DFT results

Compound & Case & Theory & Remark & Result \\
\hline
zero-bias junction of FE Hf0.5Zr0.5O2(001) (Pca2_1) with O-terminated RuO2(100) on both sides & 8 cation planes thick, ordered alloy, rutile RuO2 strained to fit the film, abrupt single-domain model, polarization counted from cubic fluorite, with 1/2 O removed and 1/2 F added for each outermost cation at its top interface, polarized toward the top interface, at the interface that the polarization points away from & r2SCAN+rVV10 & not checked against measurements; an electrode reconstructed; the film reconstructed here & interlayer spacing between the last cation layer of the film and the first electrode layer 1.70 Å; out-of-plane buckling of the electrode's atomic layer adjacent to the film 0.40 Å; net Bader charge on the half of the electrode adjacent to the interface -0.82 e/nm²; average Bader charge per O atom in the film's outermost O layer -1.05 e; z(outermost O) − z(outermost cations) in the film (z pointing outward) 1.53 Å \\
MFM capacitor of tetragonal (P4mm) PbTiO3 (001) with its Ru-terminated RuAl(001) top and bottom electrodes shorted & 16 cation planes thick, ending in TiO2 below and PbO above, CsCl-type RuAl strained to fit the film, abrupt single-domain model, polarized away from the top interface, at the interface that the polarization points away from & r2SCAN+rVV10 & not checked against measurements; the electrode is strained by up to 8.0% & interlayer spacing between the last cation layer of the film and the first electrode layer 2.54 Å; out-of-plane buckling of the electrode's atomic layer adjacent to the film 0.40 Å; net Bader charge on the half of the electrode adjacent to the interface 1.67 e/nm²; average Bader charge per O atom in the film's outermost O layer -1.08 e; z(outermost O) − z(outermost cations) in the film (z pointing outward) 0.47 Å \\
polar orthorhombic Hf0.5Zr0.5O2(001) thin film (space group Pca2_1) with nickel (001) top and bottom electrodes shorted together & 6 cation planes thick, ordered alloy, fcc Ni strained to fit the film, abrupt single-domain model, polarization counted from cubic fluorite, at the interface that the polarization points away from & r2SCAN+rVV10 & not checked against measurements & interlayer spacing between the last cation layer of the film and the first electrode layer 2.77 Å; out-of-plane buckling of the electrode's atomic layer adjacent to the film 0.36 Å; net Bader charge on the half of the electrode adjacent to the interface 2.25 e/nm²; mean magnetic moment in the electrode's first plane 0.79 μB; average Bader charge per O atom in the film's outermost O layer -1.22 e; z(outermost O) − z(outermost cations) in the film (z pointing outward) 1.28 Å \\
shorted capacitor of wurtzite Al0.67Sc0.33N (0001) on Pt(111) and under Ti(0001) & 8 cation planes thick, ordered alloy with zigzag chains of the rarer cation, fcc Pt and hcp Ti strained to fit the film, single domain, polarized away from the top interface, at the interface that the polarization points toward & r2SCAN+rVV10 & not checked against measurements; an electrode reconstructed; an interface reacted & interlayer spacing between the last cation layer of the film and the first electrode layer 2.41 Å; out-of-plane buckling of the electrode's atomic layer adjacent to the film 0.09 Å; net Bader charge on the half of the electrode adjacent to the interface -5.37 e/nm²; average Bader charge per N atom in the film's outermost N layer -2.18 e; z(outermost N) − z(outermost cations) in the film (z pointing outward) -0.49 Å \\
WZ Zn0.67Mg0.33O(0001) between N-terminated MoN(0001) plates with no voltage across them & 8 cation planes thick, ordered alloy with zigzag chains of the rarer cation, NiAs-type MoN strained to fit the film, abrupt single-domain model, at the interface that the polarization points away from & r2SCAN+rVV10 & not checked against measurements; an electrode reconstructed & interlayer spacing between the last cation layer of the film and the first electrode layer 2.18 Å; out-of-plane buckling of the electrode's atomic layer adjacent to the film 0.07 Å; net Bader charge on the half of the electrode adjacent to the interface -1.42 e/nm²; average Bader charge per O atom in the film's outermost O layer -1.14 e; z(outermost O) − z(outermost cations) in the film (z pointing outward) 0.76 Å \\
zero-bias junction of FE Hf0.5Zr0.5O2(001) (Pca2_1) with Ti-terminated TiN(111) on both sides & 8 cation planes thick, ordered alloy, rock-salt TiN strained to fit the film, single domain, polarization counted from cubic fluorite, with Sn in place of all the outermost cations at its top interface, polarized away from the top interface, at the interface that the polarization points toward & r2SCAN+rVV10 & not checked against measurements; an interface reacted; the film became distorted at an interface; the film reconstructed here & interlayer spacing between the last cation layer of the film and the first electrode layer 2.67 Å; out-of-plane buckling of the electrode's atomic layer adjacent to the film 0.15 Å; net Bader charge on the half of the electrode adjacent to the interface 5.96 e/nm²; average Bader charge per O atom in the film's outermost O layer -1.41 e; z(outermost O) − z(outermost cations) in the film (z pointing outward) 1.60 Å \\
shorted metal-ferroelectric-metal structure of Pca2_1 Hf0.5Zr0.5O2(001) with Mo(110) as top and bottom electrodes & 8 cation planes thick, ordered alloy, bcc Mo strained to fit the film, single domain, polarization counted from cubic fluorite, with In in place of all the outermost cations and 1/2 O removed for each outermost cation at its top interface, polarized away from the top interface, at the interface that the polarization points toward & r2SCAN+rVV10 & not checked against measurements; an interface reacted; the film reconstructed here & interlayer spacing between the last cation layer of the film and the first electrode layer 2.65 Å; out-of-plane buckling of the electrode's atomic layer adjacent to the film 0.30 Å; net Bader charge on the half of the electrode adjacent to the interface 0.89 e/nm²; average Bader charge per O atom in the film's outermost O layer -1.26 e; z(outermost O) − z(outermost cations) in the film (z pointing outward) 1.13 Å \\
shorted metal-ferroelectric-metal structure of Pca2_1 HfO2(111) with Ru(0001) as top and bottom electrodes & 6 cation planes thick, hcp Ru strained to fit the film, abrupt single-domain model, polarization counted from cubic fluorite, with 1/2 F added for each outermost cation at its top interface, polarized away from the top interface, at the interface that the polarization points toward & r2SCAN+rVV10 & not checked against measurements & interlayer spacing between the last cation layer of the film and the first electrode layer 2.82 Å; out-of-plane buckling of the electrode's atomic layer adjacent to the film 0.16 Å; net Bader charge on the half of the electrode adjacent to the interface -0.66 e/nm²; average Bader charge per O atom in the film's outermost O layer -1.27 e; z(outermost O) − z(outermost cations) in the film (z pointing outward) 0.80 Å \\
a shorted capacitor of wurtzite ZnO (0001) between Cu(111) electrodes & 8 cation planes thick, fcc Cu strained to fit the film, abrupt single-domain model, at the interface that the polarization points away from & r2SCAN+rVV10 & not checked against measurements & interlayer spacing between the last cation layer of the film and the first electrode layer 2.65 Å; out-of-plane buckling of the electrode's atomic layer adjacent to the film 0.23 Å; net Bader charge on the half of the electrode adjacent to the interface 3.14 e/nm²; average Bader charge per O atom in the film's outermost O layer -1.22 e; z(outermost O) − z(outermost cations) in the film (z pointing outward) 0.70 Å \\
a shorted capacitor of tetragonal (P4mm) KNbO3 (001) between Fe(001) electrodes & 17 cation planes thick, ending in NbO2, bcc Fe strained to fit the film, abrupt single-domain model, at the interface that the polarization points toward & r2SCAN+rVV10 & not checked against measurements & interlayer spacing between the last cation layer of the film and the first electrode layer 1.90 Å; out-of-plane buckling of the electrode's atomic layer adjacent to the film 0.00 Å; net Bader charge on the half of the electrode adjacent to the interface 1.98 e/nm²; mean magnetic moment in the electrode's first plane 2.81 μB; average Bader charge per O atom in the film's outermost O layer -1.23 e; z(outermost O) − z(outermost cations) in the film (z pointing outward) -0.05 Å \\
zero-bias junction of FE Hf0.5Zr0.5O2(001) (Pca2_1) with O-terminated IrO2(100) on both sides & 6 cation planes thick, ordered alloy, rutile IrO2 strained to fit the film, abrupt single-domain model, polarization counted from cubic fluorite, polarity named as it started, at the interface that the polarization points toward & r2SCAN+rVV10 & not checked against measurements; the film distorted out of its phase; the film reconstructed here & interlayer spacing between the last cation layer of the film and the first electrode layer 1.62 Å; out-of-plane buckling of the electrode's atomic layer adjacent to the film 0.51 Å; net Bader charge on the half of the electrode adjacent to the interface -1.64 e/nm²; average Bader charge per O atom in the film's outermost O layer -1.13 e; z(outermost O) − z(outermost cations) in the film (z pointing outward) 1.29 Å \\
zero-bias junction of FE ZrO2(001) (Pca2_1) with Ti-terminated TiN(111) on both sides & 8 cation planes thick, rock-salt TiN strained to fit the film, abrupt single-domain model, polarization counted from cubic fluorite, with 1/2 O removed and 1/2 F added for each outermost cation at its top interface, polarized away from the top interface, at the interface that the polarization points toward & r2SCAN+rVV10 & not checked against measurements; the film reconstructed here & interlayer spacing between the last cation layer of the film and the first electrode layer 2.60 Å; out-of-plane buckling of the electrode's atomic layer adjacent to the film 0.28 Å; net Bader charge on the half of the electrode adjacent to the interface 5.69 e/nm²; average Bader charge per O atom in the film's outermost O layer -1.42 e; z(outermost O) − z(outermost cations) in the film (z pointing outward) 1.51 Å \\
parallel-plate capacitor of wurtzite-type Al0.67Sc0.33N(0001) with both Pt(111) plates grounded & 8 cation planes thick, ordered alloy with zigzag chains of the rarer cation, fcc Pt strained to fit the film, abrupt single-domain model, with 1 N removed and 1 O added for each outermost cation at its top interface, polarized away from the top interface, at the interface that the polarization points away from & r2SCAN+rVV10 & not checked against measurements & interlayer spacing between the last cation layer of the film and the first electrode layer 2.91 Å; out-of-plane buckling of the electrode's atomic layer adjacent to the film 0.09 Å; net Bader charge on the half of the electrode adjacent to the interface -2.33 e/nm²; average Bader charge per O atom in the film's outermost O layer -1.61 e; z(outermost O) − z(outermost cations) in the film (z pointing outward) 0.26 Å \\
shorted capacitor of monoclinic (P21/c) ZrO2 (001) between RuAl(110) electrodes & 8 cation planes thick, clamped to the polar phase's lattice, twofold axis a along the polar phase's long axis, CsCl-type RuAl strained to fit the film, abrupt single-domain model, at the wider of its two interfaces & r2SCAN+rVV10 & not checked against measurements & interlayer spacing between the last cation layer of the film and the first electrode layer 2.64 Å; out-of-plane buckling of the electrode's atomic layer adjacent to the film 0.41 Å; net Bader charge on the half of the electrode adjacent to the interface 1.78 e/nm²; average Bader charge per O atom in the film's outermost O layer -1.37 e; z(outermost O) − z(outermost cations) in the film (z pointing outward) 1.30 Å \\
a shorted capacitor of wurtzite Al0.86Sc0.14N (0001) between Ir(111) electrodes & 8 cation planes thick, ordered alloy with zigzag chains of the rarer cation, fcc Ir strained to fit the film, abrupt single-domain model, at the interface that the polarization points away from & r2SCAN+rVV10 & not checked against measurements & interlayer spacing between the last cation layer of the film and the first electrode layer 2.61 Å; out-of-plane buckling of the electrode's atomic layer adjacent to the film 0.30 Å; net Bader charge on the half of the electrode adjacent to the interface 1.62 e/nm²; average Bader charge per N atom in the film's outermost N layer -1.94 e; z(outermost N) − z(outermost cations) in the film (z pointing outward) 0.54 Å \\
shorted metal-ferroelectric-metal structure of Pca2_1 HfO2(111) with Re(0001) as top and bottom electrodes & 6 cation planes thick, hcp Re strained to fit the film, abrupt single-domain model, polarization counted from cubic fluorite, at the interface that the polarization points away from & r2SCAN+rVV10 & not checked against measurements & interlayer spacing between the last cation layer of the film and the first electrode layer 2.98 Å; out-of-plane buckling of the electrode's atomic layer adjacent to the film 0.23 Å; net Bader charge on the half of the electrode adjacent to the interface 1.54 e/nm²; average Bader charge per O atom in the film's outermost O layer -1.26 e; z(outermost O) − z(outermost cations) in the film (z pointing outward) 0.98 Å \\